Task: estimate the DFT-r2SCAN result for Ni12ZnGa3 (P4/mmm).
Answer: N(EF) 0.54 per eV per atom

Task: estimate the DFT-r2SCAN result for GeS (P42/mnm).
Answer: volumetric mass density 4.17 g/cm³
When GeS (amorphous) is measured, the density is 3.31 g/cm³.

Q: What does r2SCAN+rVV10 give for Cs2CrSe2S (C2/c)?
A: The 3p-projected electron count per S site in the occupied bands is 4.9 and the centre of gravity of the occupied S 3p states with respect to the top of the valence band is -2.13 eV.

Q: What does DFT-r2SCAN give for Ta2Ru5Rh intermetallic (Pbam, No. 55)?
A: The calculated bandgap energy is 0.00 eV.